Calculations on a perovskite cell of 8 CaTiO₃ units with co-substitution of 1 Ti by Al and 1 O by F (lowest-energy configuration found, zero stress, space group P1, pseudocubic axes with a ≤ b ≤ c) with PBEsol (remark: the same calculation in PBEsol on the r2SCAN+rVV10 structure missed its lab check) yield an optical relative permittivity parallel to a of 5.75, a high-frequency relative permittivity ε∞ in the b direction of 5.79 and an optical dielectric constant along the c axis of 5.64.
With HSE06, we obtain for Ge on Zr's site in monoclinic ZrO2 (space group P21/c) (in its lowest form at each charge) (remark: not checked against measurements) a (0/-2) charge transition level above the VBM at -1.5% hydrostatic volume change of 3.937 eV, a (0/-2) charge transition level above the VBM at +1.5% hydrostatic volume change of 3.702 eV, a CTL (0/-2) referenced to the valence band edge, -2% in-plane biaxial strain on (001) of 4.224 eV, a CTL (0/-2) referenced to the valence band edge, +2% in-plane biaxial strain on (001) of 3.485 eV, a (0/-2) charge transition level above the VBM at -1% strain under uniaxial stress along [100] of 3.889 eV and a (0/-2) charge transition level above the VBM at +1% strain under uniaxial stress along [100] of 3.725 eV.
Calculations on the reaction Cu(hfac)2(g) + 6 Al(CH3)2Cl(g) → CuAl(s) + 2 Al(hfac)(CH3)2(g) + 3 Al(CH3)Cl2(g) + 5 CH3(g) (hfac: hexafluoroacetylacetonate) with ωB97M(2) with measured sublimation enthalpies and rev-vdW-DF2's formation energy of the solid (remark: the same calculation in ωB97M-V missed its lab check) yield a change in enthalpy on reaction, ΔH, at 298 K of 4.02 eV.
Calculations on an O vacancy in amorphous In-Zn oxide (In:Zn = 1:3) (mean over samples, Fermi level at the conduction band minimum, against ½O2) with r2SCAN (remark: a learned potential made the glass; not checked against measurements) yield a site-minimum formation energy, charge +2 of 1.53 eV and a site-minimum formation energy, charge 0 of 2.69 eV.
With PBE0-D3(BJ) on r²SCAN+rVV10 geometries, we obtain for one Ar atom in organosilicate glass (SiCOH) with one methyl group to each Si (modelled as Si22C22O33H66) (at one cell's bottleneck, centred 1.66 Å from the nearest atom of the undisturbed glass, closest contact Ar to H 2.53 Å) (remark: not checked against measurements; the glass is a bond-switching model; the gas only turns or shifts at the saddle; one of the path's saddles is unconfirmed, so the barrier may be too low) an overall permeation barrier along the optimal minimum-energy path (MEP) through the glass, referenced to the isolated gas species of 0.31 eV and an overall diffusion barrier along the optimal minimum-energy path (MEP) through the glass, referenced to the lowest-energy site of 0.45 eV.
With r²SCAN+rVV10, we obtain for the removal of one surface atom as TiCl4(g) on initially clean rutile TiO₂(110) with 7.8 O atoms per nm² each replaced by 2 Cl atoms (1.15 nm² surface cell) (remark: not checked against measurements; a rebuilt layer, which a real surface needn't reach; an upper bound; sensitive to the slab's thickness) an energy required for removal at the least strongly held site found, any ligands being taken from the surface of 0.27 eV.
With HSE06 on r²SCAN geometries, we obtain for an O atom (bonded to 2 Ga and 1 Zn; 3.55 Å from the defect) at interstitial H (charge -1; as H on metal; nearest metals Ga at 1.5 Å, Ga at 1.8 Å, Ga at 3.0 Å, Ga at 3.1 Å and Ga at 3.2 Å) in amorphous Ga-Zn oxide (Ga:Zn = 5:1) (remark: such values missed their lab check; a learned potential made the glass; usually not the lowest form at this charge) an oxygen-17 quadrupolar coupling C_Q of 5.41 MHz.
With LAK on r²SCAN geometries, we obtain for a Ga atom (bonded to 5 O; to 4 O without the defect; 3.01 Å from the defect) at interstitial H (charge -1; as a hydroxyl; nearest metals Ga at 2.5 Å, In at 2.6 Å, In at 2.9 Å, Ga at 3.0 Å and In at 3.1 Å) in amorphous In-Ga mixed oxide with a molar In-to-Ga ratio of 3:1 (remark: such values missed their lab check; a learned potential made the glass; metals trap two of the electrons, and in HSE06 such forms are almost never as stable as charge +1) a C_Q (e²qQ/h) of ⁷¹Ga of 9.8 MHz.